DFT results

crystal & symmetry & case & method & theoretical band gap [eV] \\
\hline
Li₂PtBr₆ & #162 & isolated sheet, 3L & HSE06+D3 & 2.97 \\